Computed values

- GaN in the flat-layer P6_3/mmc-type hexagonal structure (planarity imposed), 16.7% of cation sites occupied by B, wz (0001) in-plane lattice, ε∥ = +3%, 1 SQS, Ga40B8N48: DFT-PBEsol (remark: not checked against measurements) energy relative to the wz film 359.9 meV per formula unit
- layered hexagonal (held flat) AlN with Sc on 16.7% of the cation sites, clamped to the wurtzite phase's (0001) plane at +1% biaxial strain, one quasi-random Al40Sc8N48 cell: r2SCAN+rVV10 (remark: not checked against measurements) energy relative to the wz film 259.3 meV per formula unit
- AlN in the flat-layer P6_3/mmc-type hexagonal structure (planarity imposed), 33.3% of cation sites occupied by Sc, wz (0001) in-plane lattice, ε∥ = +2%, 1 SQS, Al32Sc16N48: HSE06 on r2SCAN+rVV10 geometries (remark: not checked against measurements) energy relative to the wz film 112.2 meV per formula unit
- AlN in the flat-layer P6_3/mmc-type hexagonal structure (planarity imposed), 8.33% of cation sites occupied by Gd, wz (0001) in-plane lattice, ε∥ = 0%, 1 SQS, Al44Gd4N48: DFT-PBEsol (remark: not checked against measurements) energy relative to the wz film 383.7 meV per formula unit
- layered hexagonal (held flat) AlN with B on 16.7% of the cation sites, clamped to the wurtzite phase's (0001) plane at -1% biaxial strain, one quasi-random Al40B8N48 cell: DFT-PBEsol (remark: not checked against measurements) energy relative to the wz film 392.3 meV per formula unit
- layered hexagonal (held flat) Al0.67Sc0.33N with La on 16.7% of the cation sites, clamped to the wurtzite phase's (0001) plane at +2% biaxial strain, one quasi-random Al24Sc16La8N48 cell: HSE06 on r2SCAN+rVV10 geometries (remark: not checked against measurements) energy relative to the wz film 179.4 meV per formula unit